First-principles data

## RbK2TiBr6 [P1]
r²SCAN+U+rVV10 results
electrons per atom (filled shells, Br 4p): 5.6
band centre from the valence band top (filled shells, Br 4p): -2.13 eV

## orthorhombic Bi2Sn5Y3 [Cmmm, No. 65]
r²SCAN+rVV10 results
nearest neighbours (Sn–Sn): 3.00 Å
nearest neighbours (Sn–Bi): 3.17 Å
nearest neighbours (Y–Sn): 3.17 Å